the elementary step NH3* → NH2* + H* on O-covered Mo(110) with 8.0 preadsorbed O atoms per nm² (1.12 nm² cell) was studied in harmonic transition-state theory on rev-vdW-DF2 (remark: this method missed its lab check on clean surfaces' barriers; any barrier to entering the layer is left out), where its log10 of the reactive sticking probability at 300 °C, assuming no blocking by the layer equals -1.3.
Within harmonic transition-state theory on rev-vdW-DF2, the formation of NH2NH* and H* from N2H4* on the Ru(0001) slab with Cp preadsorbed at a surface density of 1.3 nm⁻² (1.59 nm² cell) (remark: this method missed its lab check on clean surfaces' barriers; any barrier to entering the layer is left out) is found to have a log10 of the reactive sticking probability at 300 °C, assuming no blocking by the layer of 0.0.
the POF3* → PF3* + O* step on an Ir(111) surface pre-dosed with 2.9 PF3 per nm² (1.03 nm² cell) was studied in harmonic transition-state theory on RPBE//rev-vdW-DF2 (remark: any barrier to entering the layer is left out), where its log10 of the reactive sticking probability at 300 °C, assuming no blocking by the layer equals -10.0.
Within harmonic transition-state theory on RPBE//rev-vdW-DF2, H transfer to the surface, SiH3OC(CH3)(CHC(CH3)(O))* → SiH2OC(CH3)(CHC(CH3)(O))* + H*, on Rh(111) (remark: the path may rise further; the barrier may be far too high, as the path may not begin at the reactant's lowest pose; it probably has a faster way to split; only an estimate, as no saddle converged; a reactant or product has no intact minimum; further bonds break past the saddle) is found to have a log10 of the reaction probability per gas-surface collision at 300 °C of -8.4.